According to MS2, Hf$_{3}$NbC$_{2}$Si$_{2}$ (P3m1) has a DOS near E$_{F}$ (about ±0.2 eV) of 0.450 states/eV per atom.
According to DFT (LDA), Ta$_{4}$SnC$_{2}$As (P$\bar{6}$m2) (under biaxial strain of +2.4% in the (0001) plane) has a DOS near E$_{F}$ (about ±0.2 eV) of 0.337 states/eV per atom, a ΔE vs. the undeformed cell of 12.53 meV per atom and a mean in-plane stress (negative in compression) of 6.203 GPa.